Calculated properties

| crystal | symmetry | theory | remark | formation energy referenced to the Pnnm phases of Zr2O and Hf2O [meV/atom] |
|---|---|---|---|---|
| HfZr7O4 | Cm, monoclinic | MACE-MPA-0 (machine-learned potential) | doubtful | 9.084 |